Compound & Space group & Case & Method & Remark & Result \\
\hline
Ta2Co3Si (tantalum cobalt silicide) & P6_3/mmc, no. 194 & (10-10) slab, film thickness 8.3 Å & r2SCAN+rVV10 & doubtful: it includes the strain energy of another functional's geometry & surface energy 3.60 J/m2 \\
InGa2P3 (indium gallium phosphide) & P3m1, no. 156 & Si-for-Ga substitution (site 3 of 4), substituted fraction x = 1/12 & HSE & doubtful & computed width of the largest electronic gap close to E_F 1.359 eV \\
Mg-Ti-Au compound Mg2TiAu3 & P4/mmm, no. 123 & (110) slab, film thickness 8.9 Å & r²SCAN & - & mean nearest-neighbor separation 2.757 Å; slab thickness between the outermost nuclei 6.935 Å; shortest interatomic contact 2.726 Å \\
Ti-Rh-Al compound Ti6Rh7Al16 & Fm-3m, no. 225 & Ge-for-Al substitution (9-fold site), substituted fraction x = 1/16 & MACE-MPA-0 (machine-learned potential) & - & ΔE_sub 0.24 eV \\
Pt-Ni-Zn compound PtNi6Zn2 & C2/m, no. 12 & - & r²SCAN & - & ΔH_f -0.13 eV/atom \\
NiAsO4 & I4_1md, no. 109 & - & PBEsol+SOC & - & largest on-site spin moment 0.785 μB; maximum absolute m_orb over all atomic sites 0.074 μB \\
Cr-Mn-Ni compound CrMn2Ni & P4/mmm, no. 123 & W-for-Cr substitution, substituted fraction x = 1/8 & GGA-PBEsol & doubtful & DOS within ~0.4 eV of E_F 1.018 states/eV per atom; total spin moment per cell 33.78 μB; largest on-site spin moment 2.492 μB \\
Cs2LiTlCl6 (cesium lithium thallium chloride) & Fm-3m, no. 225 & neutral Cl vacancy, 30-atom simulation cell, with respect to the elemental phases & MACE-MPA-0 (machine-learned potential) & - & formation enthalpy 1.24 eV \\